{"formula": "InGaZnO4 (R3m) with Zr on 11.1% of the In sites (1.4×10²¹ cm⁻³)", "case": "crystal with Ga and Zn in separate layers, periodic array of neutral dopants, at the undoped r2SCAN lattice, no spin-orbit coupling", "xc": "LAK on r2SCAN geometries", "remark": "not checked against measurements", "host-core-aligned shift of the valence band maximum (VBM) with doping [eV]": -0.004, "VBM spectral weight [%]": 98, "Zr character of the VBM [%]": 0.0, "ΔE_CBM (doped minus undoped, host cores aligned) [eV]": 0.081, "fraction of spectral weight preserved at the conduction band edge [%]": 97, "fraction of the conduction band edge state on zirconium [%]": 0.7}
{"formula": "GaAs (F-43m) with Mg on 3.12% of the Ga sites (6.9×10²⁰ cm⁻³)", "case": "periodic array of neutral dopants, at the undoped r2SCAN lattice, no spin-orbit coupling", "xc": "r²SCAN", "remark": "not checked against measurements", "host-core-aligned shift of the valence band maximum (VBM) with doping [eV]": 0.053, "VBM spectral weight [%]": 98, "Mg character of the VBM [%]": 0.4, "ΔE_CBM (doped minus undoped, host cores aligned) [eV]": 0.072, "fraction of spectral weight preserved at the conduction band edge [%]": 92, "fraction of the conduction band edge state on magnesium [%]": 0.1}
{"formula": "N-substituted Si3Ge (P-4m2, 12.5% of the Ge sublattice, dopant concentration 1.5×10²¹ cm⁻³)", "case": "ordered alloy, periodic array of neutral dopants, at the undoped r2SCAN lattice, site symmetry m, no spin-orbit coupling", "xc": "LAK on r2SCAN geometries", "remark": "not checked against measurements; another form is close in energy, and other methods may prefer it", "host-core-aligned shift of the valence band maximum (VBM) with doping [eV]": -0.074, "VBM spectral weight [%]": 80, "N character of the VBM [%]": 3.2, "difference in valence band edge energy between spin channels (minority minus majority) [eV]": -0.023, "ΔE_CBM (doped minus undoped, host cores aligned) [eV]": -0.107, "fraction of spectral weight preserved at the conduction band edge [%]": 51}
{"formula": "Hf-doped InGaZnO4 (R3m, 11.1% of Zn sites substituted, 1.4×10²¹ cm⁻³)", "case": "Ga and Zn on separate crystal planes, periodically arranged neutral dopants, cell fixed to the undoped r2SCAN one, spin-orbit interaction omitted", "xc": "TASK on r2SCAN geometries", "remark": "not checked against measurements", "host-core-aligned shift of the valence band maximum (VBM) with doping [eV]": -0.212, "VBM spectral weight [%]": 69, "Hf character of the VBM [%]": 0.3, "ΔE_CBM (doped minus undoped, host cores aligned) [eV]": -0.146, "fraction of spectral weight preserved at the conduction band edge [%]": 99, "fraction of the conduction band edge state on hafnium [%]": 0.9}
{"formula": "Sb-doped InGaZnO4 (R3m, 11.1% of Zn sites substituted, 1.4×10²¹ cm⁻³)", "case": "Ga and Zn on separate crystal planes, periodically arranged neutral dopants, cell fixed to the undoped r2SCAN one, spin-orbit interaction omitted", "xc": "TASK on r2SCAN geometries", "remark": "not checked against measurements", "host-core-aligned shift of the valence band maximum (VBM) with doping [eV]": -0.165, "VBM spectral weight [%]": 78, "Sb character of the VBM [%]": 0.3, "ΔE_CBM (doped minus undoped, host cores aligned) [eV]": 0.349, "fraction of spectral weight preserved at the conduction band edge [%]": 70, "fraction of the conduction band edge state on antimony [%]": 8.6}
{"formula": "Si3Ge (P-4m2) with Te on 2.08% of the Si sites (7.5×10²⁰ cm⁻³)", "case": "ordered alloy, periodic array of neutral dopants, site beside 2 Si and 2 Ge, at the undoped r2SCAN lattice, site symmetry mm2, no spin-orbit coupling", "xc": "HSE06 on r2SCAN geometries", "remark": "not checked against measurements; another form is close in energy, and other methods may prefer it", "host-core-aligned shift of the valence band maximum (VBM) with doping [eV]": -0.090, "VBM spectral weight [%]": 97, "Te character of the VBM [%]": 2.7, "ΔE_CBM (doped minus undoped, host cores aligned) [eV]": -0.132, "fraction of spectral weight preserved at the conduction band edge [%]": 97, "fraction of the conduction band edge state on tellurium [%]": 4.1}
{"formula": "heavily titanium-doped β-Ga2O3 (C2/m) with dopants occupying 8.33% of the gallium sites (3.2×10²¹ atoms/cm³)", "case": "periodic supercell, dopant charge state q = 0, site next to 6 O, undoped r2SCAN cell parameters, SOC not included", "xc": "LAK on r2SCAN geometries", "remark": "not checked against measurements", "host-core-aligned shift of the valence band maximum (VBM) with doping [eV]": -0.040, "VBM spectral weight [%]": 98, "Ti character of the VBM [%]": 0.2, "difference in valence band edge energy between spin channels (minority minus majority) [eV]": -0.002}
{"formula": "InGaZnO4 (R3m) with [Y_Ga] = 7.7×10²⁰ cm⁻³ (6.25% of all Ga sites)", "case": "Ga and Zn on separate crystal planes, periodically arranged neutral dopants, cell fixed to the undoped r2SCAN one, spin-orbit interaction omitted", "xc": "LAK on r2SCAN geometries", "remark": "not checked against measurements", "host-core-aligned shift of the valence band maximum (VBM) with doping [eV]": 0.010, "VBM spectral weight [%]": 98, "Y character of the VBM [%]": 0.1, "ΔE_CBM (doped minus undoped, host cores aligned) [eV]": 0.080, "fraction of spectral weight preserved at the conduction band edge [%]": 96, "fraction of the conduction band edge state on yttrium [%]": 0.8}